Computed values

When CuAg₂Pd (I4/mmm, #139) is calculated with TM (remark: doubtful), the mean carrier speed at the Fermi energy is 9.803 10⁵ m/s.
When K2SrIn (P4/mmm) is calculated with PBEsol (remark: doubtful), the mean carrier speed at the Fermi energy is 2.908 10⁵ m/s.
We ran r²SCAN+SOC on AuPd (Pmmn, #59) (remark: doubtful) and found that its mean carrier speed at the Fermi energy is 3.904 10⁵ m/s.
When ordered YTe₀.₅Se₀.₅ (R3m, #160) is calculated with PBEsol (remark: doubtful), the mean carrier speed at the Fermi energy is 3.034 10⁵ m/s.
We ran LDA on TaSi (Cmcm, #63) (remark: doubtful) and found that its mean carrier speed at the Fermi energy is 5.465 10⁵ m/s.
When ordered Ba₀.₅Sr₀.₅ (P6₃/mmc, #194) is calculated with r²SCAN+SOC (remark: doubtful), the mean carrier speed at the Fermi energy is 2.299 10⁵ m/s.
When Ir₃Co (Pm-3m, #221) is calculated with PBEsol (remark: doubtful), the mean carrier speed at the Fermi energy is 3.843 10⁵ m/s.
When SrPdCu2 (R-3m) is calculated with HSE06, the mean carrier speed at the Fermi energy is 8.126 10⁵ m/s.